DFT results

one added water molecule (whole or as two hydroxyls) in amorphous In-Zn oxide (In:Zn = 2:1), at a site beside a void where it rests at charge 0 as two hydroxyls, with O bonded to Zn at 2.05 Å, In at 2.16 Å, In at 2.22 Å, and O bonded to Zn at 1.93 Å, In at 2.12 Å | HSE06 hybrid DFT (remark: a learned potential made the glass; not checked against measurements, and a related check on crystals missed; one site in one model) | reaction energy for dissociation of the molecule into two hydroxyls -0.22 eV
reaction cyclo[CH2CH2CHCHCH]* → CpH* + H* on Ru/Si-terminated CsCl-type RuSi(110) | r2SCAN+rVV10//rev-vdW-DF2 (remark: not checked against measurements) | reaction energy E_rxn, non-interacting separate adsorbates -0.03 eV
melt-quenched amorphous InGaZnO4 (quench rate 3 K/ps), O atom (neighbours Ga at 1.91 Å (which has 5 O), Ga at 1.92 Å (5 O), Zn at 1.94 Å (4 O); 2.79 Å from the defect) at an O vacancy holding one H (charge +1; as H on metal; the missing O was bonded to 1 Ga and 3 Zn; nearest metals Ga at 1.8 Å, Zn at 1.9 Å, Zn at 2.9 Å, Zn at 3.1 Å and Ga at 3.3 Å) | r2SCAN meta-GGA (remark: such values missed their lab check; a learned potential made the glass; includes a lasting rearrangement of the glass) | electric quadrupole coupling constant C_Q of the O-17 nucleus 4.67 MHz | ηQ 0.53
distorted, bare (100) slab of cubic TaN, Cl atom (bonded to Al, and to Ta of the surface; one of 2 alike) of intact adsorbed AlCl3, 0.65 nm⁻² coverage | PBEsol ΔSCF on r2SCAN+rVV10 geometries (remark: not checked against measurements; the thin slab distorts; the surface is metastable, as it has a lower form; the slab is probably too thin, so it may be 0.4 eV off) | ΔEB(Cl 2p3/2) relative to Al-bonded Cl in AlCl3 gas with the surface's pre-adsorption work function added -2.56 eV